First-principles data

Crystal  Symmetry  Case  Theory  Result
C₁₂H₁₀O₂  P2₁/c  -  LDA  calculated smallest direct gap 2.330 eV
YIrP  P6̄m2  -  HSE  volume 18.7 Å³ per atom
Al₃B₅N₅As₃  P3m1  -  rev-vdW-DF2  volume 11.2 Å³ per atom
SnReS₄  P2/m  -  rev-vdW-DF2  formation energy -0.41 eV per atom
Mn4Co3Ni  Amm2  -  PET-OMat-S (machine-learned potential)  lowest optical phonon at the zone centre (negative if imaginary) 79.38 cm⁻¹
NbCo₃B₂  P6/mmm  -  HSE  density of states within about 0.2 eV of the Fermi level 0.297 states/eV per atom
MoAu₅  P6̄2m  -  PBEsol+DMFT  calculated band gap 0.00 eV
B19 MoRh  -  +2.4% uniaxial strain along [100]  vdW-DF-cx  density of states within about 0.2 eV of the Fermi level 0.789 states/eV per atom; mean Fermi velocity 5.166 10⁵ m/s